r²SCAN gives a Ga atom (bonded to 4 O; 2.64 Å from the defect) at interstitial H (charge +1; as a hydroxyl; nearest metals Zn at 2.4 Å, Ga at 2.5 Å, Ga at 2.6 Å, In at 2.8 Å and In at 3.0 Å) in a-InGaZnO₄ (low density, 4.75 g/cc) (remark: such values missed their lab check; a learned potential made the glass; includes a lasting rearrangement of the glass) a quadrupole coupling C_Q of ⁷¹Ga of -16.7 MHz and a field-gradient asymmetry η of 0.77.